First-principles data

Task: estimate the DD-PBE0 on HSE06 geometries result for vanadium (V, which isn't a vacancy) on Ga's site in β-Ga2O3 (C2/m) (charge 0, spin 1, on the Ga site with 6 O at a mean 2.00 Å, about Cs symmetry, nucleus: Ga with 6 O at 1.94 to 2.08 Å, 3.05 Å from the atom with the most spin, mean of 2 alike) (remark: the isotropic part lacks core polarization).
Answer: isotropic ⁶⁹Ga hyperfine coupling a 41.3 MHz and axial ⁶⁹Ga hyperfine coupling b (A∥ = a + 2b) 0.99 MHz

Q: What does r2SCAN give for a substitutional Nb impurity at the Mo site (NbMo) in MoSi<sub>2</sub> (molybdenum disilicide) (I4/mmm, No. 139) (rich limits from the elemental reference phases or the onset of spontaneous vacancy formation, neglecting secondary compound phases) (remark: not checked against measurements; may not be converged with the cell's size)?
A: The solution energy (Mo-rich, Nb from bulk Nb) is 0.17 eV and the solution energy (Si-rich, Nb from bulk Nb) is -1.24 eV.

Task: estimate the G0W0@ωB97X-D3(BJ)//ωB97X-D3(BJ) result for gaseous La(OH)(OiPr)2 (name: hydroxodiisopropoxolanthanum) (remark: not checked against measurements).
Answer: binding energy of occupied level 1 (counted from the highest, with levels of like energy grouped) 9.3 eV, binding energy of occupied level 2 (counted from the highest, with levels of like energy grouped) 9.5 eV, binding energy of occupied level 3 (counted from the highest, with levels of like energy grouped) 10.5 eV, binding energy of occupied level 4 (counted from the highest, with levels of like energy grouped) 12.4 eV, binding energy of occupied level 5 (counted from the highest, with levels of like energy grouped) 12.7 eV and binding energy of occupied level 6 (counted from the highest, with levels of like energy grouped) 13.5 eV

Task: estimate the LAK on r2SCAN geometries result for an O atom (bonded to 2 In and 1 Ga at 1.86 to 2.14 Å) in amorphous phase of In-Ga-Zn-O with 2:3:1 cation stoichiometry (quenched structure 6, no defects) (remark: such values missed their lab check; a learned potential made the glass).
Answer: quadrupole coupling C_Q of ¹⁷O 4.57 MHz

Q: What does harmonic transition-state theory on optB88-vdW//rev-vdW-DF2 give for the dissociation of adsorbed Al(CH<sub>2</sub>CHCH<sub>2</sub>)I into adsorbed AlI and CH<sub>2</sub>CHCH<sub>2</sub> on the Al-terminated NiAl(100) surface (remark: the same calculation in rev-vdW-DF2 missed its lab check on barriers; the saddle has no imaginary mode on a rigid slab; the barrier may be too low, as DFT didn't follow the whole path)?
A: The log10 of the forward rate constant in s⁻¹ (200 °C) is 10.1, the log10 of the forward rate constant in s⁻¹ (300 °C) is 10.5, the log10 of the forward rate constant in s⁻¹ (400 °C) is 10.8 and the log10 of the backward rate constant in s⁻¹ (300 °C, per site at unit coverages) is 4.4.

Task: estimate the r2SCAN on HSE06 geometries result for the Bi-Au pair (BiSi–AuSi) in diamond cubic silicon (charge -1, spin 1/2, about C1 symmetry, nucleus: Si with 3 Si at 2.32 to 2.36 Å and 1 Au at 2.37 Å, 3.91 Å from the atom with the most spin).
Answer: net spin on the atom (in its Voronoi cell) 0.168 electrons

Q: What does HSE06 give for a substitutional Hg impurity at the Zr site (HgZr) in m-zirconia (charge -1, spin 1/2, about C1 symmetry, nucleus: O with 2 Zr at 2.01 to 2.10 Å and 1 Hg at 2.12 Å, 2.69 Å from the atom with the most spin) (remark: this charge is never the stable one)?
A: The isotropic ¹⁷O hyperfine coupling a is -51.4 MHz, the axial ¹⁷O hyperfine coupling b (A∥ = a + 2b) is -32.6 MHz, the quadrupole coupling eQVzz/h of ¹⁷O is -5.57 MHz, the field-gradient asymmetry η is 0.19, the net spin on the atom (in its Voronoi cell) is 0.192 electrons and the net s spin on the atom (in its PAW sphere) is 0.008 electrons.

Task: estimate the HSE06 result for the S-B pair (SC–BSi) in 4H-silicon carbide (P6<sub>3</sub>mc, No. 186) (4H polytype, charge 0, spin 1/2, on the hexagonal site of C and the hexagonal site of Si, about Cs symmetry, nucleus: S with 1 B at 2.09 Å and 3 Si at 2.18 to 2.23 Å, part of the defect, 2.23 Å from the atom with the most spin) (remark: the cell is far too small for this state; sensitive to the k-mesh).
Answer: quadrupole coupling eQVzz/h of ³³S 2.90 MHz, field-gradient asymmetry η 0.56, net spin on the atom (in its Voronoi cell) 0.023 electrons, net s spin on the atom (in its PAW sphere) 0.009 electrons, net p spin on the atom (in its PAW sphere) 0.006 electrons and net d spin on the atom (in its PAW sphere) 0.002 electrons

Task: estimate the rev-vdW-DF2 result for the dissociation of adsorbed CH<sub>2</sub>CHCH<sub>2</sub>O into adsorbed CH<sub>2</sub>CHCHO and H on Ni(111).
Answer: C-H distance in the transition state (breaking bond) 1.43 Å, magnitude of the transition state's imaginary frequency (rigid slab) 841 cm-1, net Bader charge on the adsorbate in the transition state -0.64 e and zero-point correction to the forward barrier -0.14 eV

Task: estimate the transition-state theory on r2SCAN+rVV10 result for a single Mn adatom on 1.5% biaxially tensile-strained Cu(110) (remark: not checked against measurements; only a scale, as the barrier is under 3 kT).
Answer: rate per path of hopping in the easiest direction (250 °C) 1.1e+11 s⁻¹ and rate per path of hopping in the easiest direction (400 °C) 2e+11 s⁻¹

Q: What does DD-r2SCAN give for a substitutional Cr impurity at the Ga site (CrGa) in zinc-blende gallium phosphide (charge-state-specific ground-state geometry) (remark: not checked against measurements)?
A: The lowest principal value of the elastic dipole (positive if it expands the crystal) (charge -1, Fermi level at the valence band top) is -1.9 eV, the middle principal value of the elastic dipole (positive if it expands the crystal) (charge -1, Fermi level at the valence band top) is 3.3 eV and the highest principal value of the elastic dipole (positive if it expands the crystal) (charge -1, Fermi level at the valence band top) is 3.3 eV.

Q: What does r2SCAN+rVV10//rev-vdW-DF2 give for *Co(PF<sub>3</sub>) → *Co + *PF<sub>3</sub> on CoSi<sub>2</sub>(110), Co/Si-terminated (remark: the same calculation in rev-vdW-DF2 missed its lab check)?
A: The activation barrier from the adsorbed reactant is 0.90 eV.

Task: estimate the r2SCAN result for Ta hopping along the Rh/TiN coincidence interface (Rh(111) ∥ TiN(111), Ti-terminated) (surface cell ratio 16:13, misorientation 13.9°, ε1 = -0.4% and ε2 = -0.4% in TiN) (remark: this method missed its lab check; an idealized interface; metastable, as the host can rebuild around the defect).
Answer: migration barrier of the pair of substitutional Ta and a vacancy on Rh sites (along [-101]) 1.99 eV and migration barrier of the pair of substitutional Ta and a vacancy on Rh sites (along [1-21]) 1.99 eV

Q: What does G0W0@ωB97X-D3(BJ)//ωB97X-D3(BJ) give for gaseous Ca(O2CH)2 (name: bis(formato)calcium) (remark: not checked against measurements)?
A: The binding energy of occupied level 2 (counted from the highest, with levels of like energy grouped) is 12.1 eV, the binding energy of occupied level 3 (counted from the highest, with levels of like energy grouped) is 15.3 eV, the binding energy of occupied level 4 (counted from the highest, with levels of like energy grouped) is 16.1 eV, the binding energy of occupied level 5 (counted from the highest, with levels of like energy grouped) is 16.9 eV, the binding energy of occupied level 6 (counted from the highest, with levels of like energy grouped) is 20.2 eV and the binding energy of occupied level 7 (counted from the highest, with levels of like energy grouped) is 30.4 eV.

Task: estimate the r2SCAN on HSE06 geometries result for the vacancy-C pair (VN–CN) in zinc-blende boron nitride (charge -1, spin 1/2, about Cs symmetry, nucleus: B with 4 N at 1.55 to 1.56 Å, 2.52 Å from the atom with the most spin, mean of 2 alike).
Answer: quadrupole coupling eQVzz/h of ¹¹B -0.11 MHz and net spin on the atom (in its Voronoi cell) 0.011 electrons

Q: What does r2SCAN give for interstitial H next to interstitial H in zinc-blende GaSb (F-43m) (charge 0, C1 but nearly Cs symmetry, local vibrational mode: the 4th highest of 4, mainly a rattling of the whole H2 molecule)?
A: The harmonic wavenumber is 580 cm-1 and the harmonic wavenumber (D in place of H at both of the defect's H) is 413 cm-1.

Q: What does LAK on r2SCAN geometries give for an O atom (bonded to 3 Ga; 2.87 Å from the defect) at interstitial H (charge -1; as a hydroxyl; nearest metals Ga at 2.4 Å, Ga at 2.5 Å, Ga at 2.8 Å, Ga at 3.0 Å and Ga at 3.2 Å) in amorphous Ga-Zn oxide (Ga:Zn = 5:1) (remark: such values missed their lab check; a learned potential made the glass; metals trap two of the electrons; includes a lasting rearrangement of the glass)?
A: The quadrupole coupling C_Q of ¹⁷O is 5.36 MHz.

Q: What does BEEF-vdW on rev-vdW-DF2 geometries give for an ordered monolayer of the carboxylic acid C12H24O2 (R-COOH → RCOO* + ½ H2, R = undecyl) on pristine (111) facet of Au (surface density 3.92 molecules per nm², 2 in each cell) (remark: not checked against measurements; without the herringbone reconstruction)?
A: The reaction energy per molecule (from the uncoated surface and the gas, negative if favourable) is 0.06 eV and the work function of the uncoated surface is 5.39 eV.

Q: What does r2SCAN+rVV10 give for the reaction S-H* + TiCl4 → S-TiCl3* + HCl (first ligand exchange) on Ge(100)-(2×1) with one SH and one H per dimer, all SH on the same side of the dimer row (lateral cell area of 1.28 nm²)?
A: The length of the new Ti-S bond in the product is 2.27 Å.

Q: What does r2SCAN on HSE06 geometries give for the Fe-Cd pair (FeGa–CdGa) in wurtzite gallium nitride (charge 0, spin 2, about C1 symmetry, nucleus: Ga with 4 N at 1.93 to 1.99 Å, 3.17 Å from the atom with the most spin) (remark: the isotropic part lacks core polarization; in a test radical the isotropic part was over 25% off the all-electron value)?
A: The isotropic ⁶⁹Ga hyperfine coupling a is 12.2 MHz and the axial ⁶⁹Ga hyperfine coupling b (A∥ = a + 2b) is 0.52 MHz.

Q: What does PBEsol give for the band of the Mo-O stretch of O bonded to Mo (one mode per cell) at the reacting site after the step O-H* + MoO2Cl2 → O-MoO2Cl* + HCl on amorphous HfO<sub>2</sub> with a surface OH density of 6.7 nm⁻² (A<sub>cell</sub> = 1.2 nm²) (remark: one small patch, and a learned potential made the glass; the product may have lower forms)?
A: The mean length of the stretching bonds is 1.684 Å.

Task: estimate the r2SCAN+rVV10 result for 6.5 Cl atoms nm⁻² on initially bare Si<sub>0.5</sub>Ge<sub>0.5</sub>(100) with p(2×2) buckled dimers (A = 1.23 nm² per surface cell) (remark: from a provisional projection; one random arrangement of the alloy).
Answer: mean ICOHP of the intact back bonds to Ge, Si before the modification (surface Si bonded to 1 Cl of the added atoms) -5.56 eV and mean ICOHP of the intact back bonds to Ge, Si after the modification (surface Si bonded to 1 Cl of the added atoms) -5.25 eV

Q: What does r2SCAN+rVV10//rev-vdW-DF2 give for NO adsorbed on Rh(111) precovered with 3.0 PF3 per nm² (1.01 nm² cell) (remark: the same calculation in rev-vdW-DF2 missed its lab check on clean surfaces; the slab's lower magnetic state isn't used)?
A: The adsorption energy (negative if bound) is -2.75 eV and the change in adsorption energy from the clean surface (positive if weaker) is 0.01 eV.

Task: estimate the transition-state theory on r2SCAN+rVV10 result for the reaction O-H* + ZnEt2 → O-ZnEt* + C2H6 (first ligand exchange) on α-cristobalite SiO<sub>2</sub> (101) bearing 2.4 Me3SiO groups/nm² and 2.4 OH/nm² (lateral cell size 1.63 nm²) (remark: this method missed its lab check on barriers).
Answer: log10 of the rate constant of crossing the barrier in s⁻¹ (from the adsorbed state, 300 °C) 5.4 and log10 of the rate constant of crossing the barrier in s⁻¹ (from the adsorbed state, 400 °C) 6.4

Task: estimate the rev-vdW-DF2 result for a bilayer of GaSe-type GaInS2 (S-In-Ga-S from the bottom) on PtSe2 in AbC CbbC stacking (atomic planes listed from the bottom, A/B/C for anions, layers strained to share one in-plane unit cell) (remark: not checked against measurements).
Answer: electrostatic potential step (vacuum above minus below) 326.9 mV

Task: estimate the PW6B95-D3(BJ)//ωB97X-D3(BJ) result for the product complex of the gas-phase protolysis Ir(cod)Cp + CH3OH → Ir(CH3O)(cod) + CpH (singlet; cod: 1,5-cyclooctadiene) (remark: not checked against measurements).
Answer: enthalpy at 298 K relative to the separated reactants 86.0 kJ/mol

Q: What does G0W0@ωB97X-D3(BJ)//ωB97X-D3(BJ) give for gaseous SnMeF (name: fluoro(methyl)tin) (remark: not checked against measurements)?
A: The binding energy of occupied level 2 (counted from the highest, with levels of like energy grouped) is 12.5 eV, the binding energy of occupied level 3 (counted from the highest, with levels of like energy grouped) is 13.4 eV, the binding energy of occupied level 4 (counted from the highest, with levels of like energy grouped) is 14.2 eV, the binding energy of occupied level 5 (counted from the highest, with levels of like energy grouped) is 15.9 eV, the binding energy of occupied level 6 (counted from the highest, with levels of like energy grouped) is 22.2 eV and the binding energy of occupied level 7 (counted from the highest, with levels of like energy grouped) is 34.3 eV.

Task: estimate the r2SCAN+rVV10 result for the reaction Sn-O + HCl → Sn-Cl + H-O of one molecule with one Sn-O bond in non-crystalline SnO<sub>2</sub> (for one 1.92 Å Sn–O bond chosen for its low-energy transition state, attacked Sn coordinated by 6 O, leaving O by 2 Sn, Sn–O–Sn angle 140°) (remark: this method missed its lab check on reaction energies; a learned potential made the glass; other bonds change too; the search is unsure in glasses with a metal; the molecule falls apart with no barrier; the attacked bond doesn't fully break).
Answer: free energy of reaction (each gas at 1 bar, 25 °C) 0.29 eV, free energy of reaction (each gas at 1 bar, 400 °C) 0.91 eV and free energy of reaction (each gas at 1 bar, 900 °C) 1.72 eV

Task: estimate the LAK on r2SCAN geometries result for a Ga atom (bonded to 5 O; 3.72 Å from the defect) at an O vacancy (charge 0; the missing O was bonded to 2 Ga and 2 Zn; nearest metals Zn at 1.5 Å, Ga at 1.5 Å, Zn at 2.3 Å, Ga at 2.3 Å and Ga at 3.5 Å) in amorphous phase of In-Ga-Zn-O with 1:3:2 cation stoichiometry (remark: such values missed their lab check; a learned potential made the glass).
Answer: quadrupole coupling C_Q of ⁷¹Ga -16.7 MHz

Q: What does r2SCAN ΔSCF on r2SCAN+rVV10 geometries give for a Cl atom (bonded to La of the surface; accepting 4 H bonds from O; one of 2 alike) of reacted SiH2Cl2 (split into SiH2 (on O) and 2 × Cl (on La)) on hydroxyl-terminated hexagonal La<sub>2</sub>O<sub>3</sub>(0001) with a surface OH density of 10.0 nm⁻² (adsorbed at an areal density of 0.83/nm²) (remark: not checked against measurements; one of several forms of this termination; the surface is metastable, as it has a lower form; other products may be lower)?
A: The initial-state part of the Cl 2p3/2 shift (relative to Cl bonded to Si in gaseous SiH2Cl2) is -3.08 eV.

Task: estimate the r2SCAN+rVV10 result for a supported Pd_5 cluster on 1L PtSe<sub>2</sub> (1T polytype) (most stable isomer not lying flat on the surface).
Answer: shortest Pd-Pd distance within the cluster 2.60 Å, shortest distance to a surface Se atom 2.40 Å, net Bader charge on the cluster 0.19 e, net Hirshfeld spin moment on the cluster 0.0 μB and adhesion energy against the free cluster frozen in this shape (positive if bound) 5.88 eV

Q: What does LAK on r2SCAN geometries give for an In atom (neighbours O at 2.12, 2.14, 2.14, 2.16, 2.22 and 2.43 Å; nearest metal Ga at 3.09 Å; 3.91 Å from the defect) at interstitial H (charge +1; as a hydroxyl; nearest metals Ga at 2.5 Å, Ga at 2.6 Å, In at 2.8 Å, Ga at 2.8 Å and Ga at 2.8 Å) in amorphous In-Ga-O with In:Ga = 1:5 (remark: such values missed their lab check, which had only other elements; a learned potential made the glass; includes a lasting rearrangement of the glass)?
A: The quadrupole coupling C_Q of ¹¹⁵In is 279 MHz and the field-gradient asymmetry η is 0.02.